Calculated properties

1. GeSn2S3Se3 (Cm, No. 8), two-dimensional structure, 2 layers: LDA harmonic mean of the directional hole effective masses 0.460 m0
2. cubic BaTiO3 (Pm-3m): PBEsol (remark: doubtful) harmonic mean of the directional hole effective masses 1.079 m0
3. LiNbS3 (R3c): LDA harmonic mean of the directional hole effective masses 0.722 m0
4. 2H-SnS2 (P-3m1): GLLB-SC harmonic mean of the directional hole effective masses 0.768 m0